First-principles data

Task: estimate the DFT (r2SCAN) result for LaCuAg₃Si₂ (space group Amm2, #38).
Answer: longest distance from Ag to its first shell of neighbours 3.012 Å

Q: What does r²SCAN+D3(BJ) give for hydrogen bromide phase III (space group Cmc2₁, #36)?
A: The calculated smallest direct gap is 5.261 eV.

Q: What does DFT (r2SCAN) give for HfWCSi (space group R3m, #160)?
A: The energy of formation is -0.32 eV/atom.

Q: What does DFT (r2SCAN) give for SrCoPdO6 (space group P-31m) (+2% uniaxial strain along [0001])?
A: The largest spin moment on one atom is 1.134 μB and the uniaxial stress, positive in tension is 1.290 GPa.